{"compound": "Ni2CoMnB4", "space_group": "Pmm2", "method": "r2SCAN meta-GGA", "density [g/cm³]": 7.16, "energy above competing phases [meV/atom]": 32, "cohesive energy [eV/atom]": 5.54, "states at Fermi level [per eV per atom]": 0.36}
{"compound": "Ti2Fe2Li4O9", "space_group": "Cmmm", "system": "compare: mixture", "method": "RPBE against the same mixture", "energy in RPBE above the mixture of its competing phases [meV per atom]": 55}